Calculated properties

Calculations on an adlayer of atomic N on Ir(211) (1.09 nm² cell) with RPBE//rev-vdW-DF2 yield a mean formation energy per adsorbate at 0.9 per nm², against N2(g) of -0.33 eV, a mean formation energy per adsorbate at 3.7 per nm², against N2(g) of -0.07 eV, a mean formation energy per adsorbate at 5.5 per nm², against N2(g) of 0.13 eV, a mean formation energy per adsorbate at 7.3 per nm², against N2(g) of 0.33 eV and a mean formation energy per adsorbate at 9.1 per nm², against N2(g) of 0.49 eV. Calculations on a freestanding 1.48 nm thick membrane with (110) surface orientation, made of RuAl (ruthenium aluminide) (Pm-3m) (7 monolayers, 300 K, transport along [001]) with PBEsol on rescaled r2SCAN geometries (remark: not checked against measurements; functionals differ widely on its moments) yield a width-normalised ballistic conductance for a chemical potential shift of -0.2 eV of 23.8 G₀/nm, a width-normalised ballistic conductance for a chemical potential shift of -0.1 eV of 22.6 G₀/nm, a width-normalised ballistic conductance for a chemical potential shift of +0.1 eV of 21.2 G₀/nm and a width-normalised ballistic conductance for a chemical potential shift of +0.2 eV of 19.8 G₀/nm. Calculations on a wurtzite-phase AlN (0001) layer between two grounded Ni-terminated NiSi2 (001) contacts (8 cation planes thick, fluorite-type NiSi2 strained to fit the film, abrupt single-domain model, at the interface that the polarization points toward) with r2SCAN+rVV10 (remark: not checked against measurements; an electrode reconstructed) yield an areal density of contacts between aluminum in the film and silicon in the electrode of 1.3 per nm², a length of the shortest contact between aluminum in the film and silicon in the electrode of 2.76 Å and a mean interfacial bond length between film Al and electrode Si of 2.76 Å. Calculations on the gas-phase dissociative ionization e⁻ + BCl3(OMe2) → BCl3 + Me2O⁺ + 2 e⁻ with r2SCAN-D4//ωB97X-D3(BJ) (remark: not checked against measurements) yield an Eth (thermochemical, 0 K) of 9.93 eV. With r²SCAN, we obtain for polar orthorhombic (Pca21) Hf0.5Zr0.5O2 with V on 6.25% of the cation sites and N on 3.12% of the anion sites (stress-free, one quasi-random Hf15Zr15V2O62N2 cell, uniform polarization reversal through the tetragonal structure) (remark: the same calculation in r2SCAN+rVV10 missed its lab check; real films switch at far lower fields) an intrinsic switching field from the maximum slope of the energy path, forward of 10.7 MV/cm and a homogeneous-switching coercive field from the path's steepest slope, backward of 14.7 MV/cm. Calculations on an isolated neutral Sr–Ru atom pair (spin-polarized (unrestricted), lowest state found) with scalar-relativistic r2SCAN (remark: spin-contaminated, so the true ground state's may differ) yield a net unpaired electron count at an internuclear distance of 0.45 Å of 0.00, a net unpaired electron count at an internuclear distance of 0.5 Å of 0.00 and a net unpaired electron count at an internuclear distance of 0.6 Å of 0.00. With r²SCAN, we obtain for an O atom (bonded to 3 In and 1 Ga; 2.65 Å from the defect) at an O vacancy (charge 0; the missing O was bonded to 3 In and 1 Ga; nearest metals Ga at 1.6 Å, In at 1.9 Å, In at 2.4 Å, In at 2.5 Å and In at 3.7 Å) in amorphous ternary oxide containing indium and gallium in a mole ratio of 3 to 1 (remark: not checked against measurements; a learned potential made the glass; with the core hole its sign may differ) an O 1s binding energy shift in the initial-state approximation, relative to the O mean in the pristine film of 0.86 eV and a defect-induced initial-state shift in the O 1s binding energy of the same atom of 0.03 eV. Calculations on the gas-phase reaction Sr(C5Me5)2 → Sr(C5Me5) + C5Me5 with ωB97M(2)//PBE0-D3(BJ) (remark: not checked against measurements) yield a bond dissociation enthalpy at 298 K of 323.1 kJ/mol. Calculations on the gas-phase DI channel e⁻ + SiHFBr → 2e⁻ + SiHF⁺ + Br with CCSD(T)//ωB97X-D3(BJ) (remark: not checked against measurements) yield an Eth (thermochemical, 0 K) of 12.08 eV. With HSE06 on r2SCAN geometries, we obtain for an O atom (bonded to 1 In and 2 Ga at 1.82 to 2.14 Å) (the lower in coupling of 2 such) in amorphous In-Ga-Zn-O (In:Ga:Zn = 1:3:2) (quenched, defect-free, sample ID 4) (remark: such values missed their lab check; a learned potential made the glass; the sign means little, as η is near 1) a ¹⁷O quadrupolar coupling constant C_Q of 4.18 MHz. Calculations on migration of the platinum interstitial in InGaZnO4 (IGZO) (P2/m) (with its cations ordered, path: the lowest for long-range travel along one line, charge +2) with HSE (remark: a rival form or path lies close; not checked against measurements) yield a ΔVm (> 0 if the migration barrier rises under compression) of 2.2 Å³, a ∂Em/∂ε_biax in the (001) plane, tensile strain positive of 46 meV/% and a change in migration barrier per unit tensile strain, uniaxial stress along [100] of -17 meV/%. Calculations on the reaction Ru(chd)(CO)3 → Ru(chd)(CO)2* + CO (Ru(chd)(CO)3 = tricarbonyl(1,3-cyclohexadiene)ruthenium) on AlN(0001) with 75% of the surface Al atoms bearing NH2 and 25% bearing NH3 (1.00 nm² surface unit cell, gas-phase pressure of 10 Pa) with transition-state theory on HSE06-D3(BJ)//r2SCAN+rVV10 (remark: r2SCAN+rVV10 missed its lab check on sticking probabilities; the polar slab has an unscreened field) yield a log10 of the site-normalized net reaction rate in s⁻¹ at 150 °C, with competing channels neglected of -16.9, a log10 of the site-normalized net reaction rate in s⁻¹ at 250 °C, with competing channels neglected of -13.7, a log10 of the site-normalized net reaction rate in s⁻¹ at 350 °C, with competing channels neglected of -11.5 and a log10 of the site-normalized net reaction rate in s⁻¹ at 450 °C, with competing channels neglected of -9.9.